First-principles data

NaGeAs (P63mc) by revTPSS => average electron effective mass 0.24 m_0
Mg₂HgZnS₄ (No. 156) by LDA => average electron effective mass 0.17 m_0
CsBeAs (No. 187) by r2SCAN+rVV10 => average electron effective mass 0.35 m_0
NaLaO2 (R3m) by PBEsol => average electron effective mass 0.47 m_0
Ca₂CdWO₆ (No. 146) by r2SCAN => average electron effective mass 1.29 m_0
AgAuSrSnCl6 (R3) by TASK => average electron effective mass 0.99 m_0
Cs₃RbN₆Cl₂ (No. 75) by r2SCAN => average electron effective mass 0.79 m_0
Al₂C₃N₆ (No. 167) by r2SCAN+SOC => average electron effective mass 0.96 m_0
CuHg₂ScSe₄ (No. 82) by HSE06 => average electron effective mass 0.26 m_0
AlPSeS2 (C2/m) by r2SCAN+D3(BJ) => average electron effective mass 0.37 m_0
Zn₄SeTe₃ (No. 160) by HISS => average electron effective mass 0.16 m_0
Pb₄SnTe₅ (No. 71) by HSE06 (remark: doubtful) => average electron effective mass 0.14 m_0
YAlF₆ (No. 225) by HSE06 => average electron effective mass 0.62 m_0
NaMoAl₂F₆ (No. 225) by r2SCAN+rVV10 => average electron effective mass 0.48 m_0
Na₂SnCd₂Te₄ (No. 12) by r2SCAN => average electron effective mass 0.25 m_0
Ba2GeO4 (Fddd) by r2SCAN+rVV10 => average electron effective mass 0.40 m_0
Al5P4Sb (Cm) by PBEsol (remark: doubtful) => average electron effective mass 0.32 m_0
SiSbTe₃ (No. 148) by LDA => average electron effective mass 0.10 m_0
PbHg₃S₄ (No. 121) by PBEsol (remark: doubtful) => average electron effective mass 0.29 m_0
TiSiO₄ (No. 82) by PBEsol (remark: doubtful) => average electron effective mass 3.52 m_0
K₃NaS₂ (No. 115) by PBEsol => average electron effective mass 0.34 m_0
VCoSi (No. 216) by MS2 => average electron effective mass 0.42 m_0
RbKSe (Pnma) by r2SCAN => average electron effective mass 0.29 m_0
BaMgBiH (No. 129) by r2SCAN => average electron effective mass 0.34 m_0
CsGaSe2 (C2/c) by SCAN+rVV10 => average electron effective mass 0.63 m_0
Na₂Ca₂SbBi (No. 99) by r2SCAN => average electron effective mass 0.46 m_0
Cd₆STe₅ (No. 21) by PBEsol => average electron effective mass 0.06 m_0
SnC₅Si₂ (No. 82) by HSE06 => average electron effective mass 0.46 m_0
Y₂TeH₄ (No. 166) by HSE06 (remark: doubtful) => average electron effective mass 0.98 m_0
NaLiMg₂B₂N₄ (No. 21) by BLYP => average electron effective mass 0.48 m_0
NaAgC2 (P4/mmm) by LDA => average electron effective mass 0.32 m_0
AsSI (C2/m) by r2SCAN+D3(BJ) => average electron effective mass 0.24 m_0